Simulation summary

CaRu2As2 (I4/mmm) by PET-OMAD-S (machine-learned potential) -> polycrystalline shear modulus in the Voigt-Reuss-Hill approximation 55.53 GPa, Young's modulus E in the Hill approximation 141.3 GPa, single-crystal elastic constant C11 205.4 GPa, single-crystal elastic constant C12 71.79 GPa, single-crystal elastic constant C13 65.13 GPa, single-crystal elastic constant C33 135.3 GPa
CaB6 (Pm-3m) by PBEsol -> polycrystalline shear modulus in the Voigt-Reuss-Hill approximation 84.61 GPa, Young's modulus E in the Hill approximation 214.3 GPa, single-crystal elastic constant C11 442.4 GPa, single-crystal elastic constant C12 8.36 GPa, single-crystal elastic constant C44 39.50 GPa, ν (Hill average) 0.267 [experiment: Young's modulus = 452 GPa (CaB6 type)]